Q: What does HSE06 give for a Cu-on-B substitution in boron nitride (F-43m, cubic) (charge -1, spin 1/2, about Cs symmetry, nucleus: B with 4 N at 1.51 to 1.59 Å, 2.57 Å from the atom with the most spin, mean of 2 alike) (remark: in a test radical the isotropic part was over 25% off the all-electron value)?
A: The ¹¹B isotropic HFCC is -2.46 MHz and the axial part b of the boron-11 hyperfine tensor (where A∥ = a + 2b) is 1.02 MHz.